DFT results

Q: What does r2SCAN+rVV10 give for the etch step (*O)3Si(OH) + HF(g) + NH3(g) → (*O)2SiF(OH) + *OH + NH3(g) (HF breaking the Si-O back bond, with NH3 as the proton's relay) on a-SiO$_2$ with a free-OH surface coverage of 1.4 groups/nm² (at the Si that starts bonded to O at 1.62, O at 1.63, O at 1.65 and O at 1.66 Å, whose 1.66 Å bond breaks, 1.45 nm² cell) (remark: one patch of a glass that a learned potential made; one site of one small amorphous model; the surface is metastable, as it has a lower form)?
A: The ΔZPE for co-adsorption of both molecules prior to reaction is 0.17 eV.